gaseous ScCl3(NCMe), name: (acetonitrile)trichloroscandium by ωB97M-V//ωB97X-D3(BJ) => weight of N-centered 2p orbitals in the rearranged anion's excess-electron orbital 35 %, weight of C-centered 2p orbitals in the rearranged anion's excess-electron orbital 25 %, weight of Sc-centered 3d orbitals in the rearranged anion's excess-electron orbital 13 %, weight of C-centered 2s orbitals in the rearranged anion's excess-electron orbital 6 %, weight of Cl-centered 3p orbitals in the rearranged anion's excess-electron orbital 6 %, share of the molecular orbital holding the rearranged anion's excess electron that falls outside the free atoms' occupied shells 11 %